First-principles data

Crystal; Symmetry; System; Functional; Remark; Result
Al3Os2; No. 139; free-standing [110] nanowire (d = 0.63 nm), 10 atoms per repeat, as Al6Os4, 300 K, current along the wire; PBEsol on rescaled r²SCAN geometries; "not checked against measurements; functionals differ widely on its moments"; "Sharvin conductance 3.07 G₀; ballistic Landauer conductance per cross-sectional area G/A 0.765 ×10¹⁵ S/m²; area-normalized ballistic conductance relative to bulk 1.32; conductivity normalised by its bulk value at the same constant τ 1.03"
Ru2Al3; I4/mmm; free-standing 1.34 nm diameter [100] nanowire, 32 atoms per repeat, as Al19Ru13, 300 K, current along the wire; PBEsol on rescaled r²SCAN geometries; "not checked against measurements; its moments gain little, and may vanish with more k-points"; "ballistic conductance for a Fermi level shift of -0.2 eV 12.3 G₀; ballistic conductance for a Fermi level shift of -0.1 eV 13.1 G₀; ballistic conductance for a Fermi level shift of +0.1 eV 11.4 G₀; ballistic conductance for a Fermi level shift of +0.2 eV 12.8 G₀"
PtSi; No. 62; free-standing [100] nanowire (d = 0.98 nm), 28 atoms per repeat, as Pt14Si14, 300 K, current along the wire; RPBE on rescaled r²SCAN geometries; "not checked against measurements; partly reconstructed from the ideal cut"; "ballistic conductance for a Fermi level shift of -0.2 eV 3.82 G₀; ballistic conductance for a Fermi level shift of -0.1 eV 3.86 G₀; ballistic conductance for a Fermi level shift of +0.1 eV 2.88 G₀; ballistic conductance for a Fermi level shift of +0.2 eV 4.24 G₀"
NbSi2; No. 180; free-standing [0001] nanowire (d = 0.87 nm), 27 atoms per repeat, as Nb9Si18, 300 K, current along the wire; PBEsol + non-self-consistent spin-orbit coupling on rescaled r²SCAN geometries; "not checked against measurements; partly reconstructed from the ideal cut; functionals differ widely on its moments; very sensitive to the Fermi level"; "ballistic conductance for a Fermi level shift of -0.2 eV 1.49 G₀; ballistic conductance for a Fermi level shift of -0.1 eV 0.753 G₀; ballistic conductance for a Fermi level shift of +0.1 eV 1.70 G₀; ballistic conductance for a Fermi level shift of +0.2 eV 2.21 G₀"